Ca₂WMoO₈ (I4̄, no. 82) / G0W0 from r²SCAN / theoretical direct–fundamental quasiparticle gap difference (G₀W₀, electron–hole interaction neglected): 0.00 eV
Na₈Al₆Si₆O₂₅ (R3, no. 146) / G0W0 from r²SCAN / theoretical direct–fundamental quasiparticle gap difference (G₀W₀, electron–hole interaction neglected): 0.00 eV
beta-MgMoO4 (C2/m) / G0W0 from r²SCAN / theoretical direct–fundamental quasiparticle gap difference (G₀W₀, electron–hole interaction neglected): 0.04 eV
MgGa2Se4 (I-4) / G0W0 from r²SCAN / theoretical direct–fundamental quasiparticle gap difference (G₀W₀, electron–hole interaction neglected): 0.00 eV
ZnTa2N4 (Fd-3m) / G0W0 from r²SCAN / theoretical direct–fundamental quasiparticle gap difference (G₀W₀, electron–hole interaction neglected): 0.00 eV
xenotime YPO₄ / G0W0 from r²SCAN / theoretical direct–fundamental quasiparticle gap difference (G₀W₀, electron–hole interaction neglected): 0.04 eV
Ruddlesden-Popper Sr2TiO4 (I4/mmm) / G0W0 from r²SCAN / theoretical direct–fundamental quasiparticle gap difference (G₀W₀, electron–hole interaction neglected): 0.29 eV
LiBC4N4 (P-43m) / G0W0 from r²SCAN / theoretical direct–fundamental quasiparticle gap difference (G₀W₀, electron–hole interaction neglected): 0.12 eV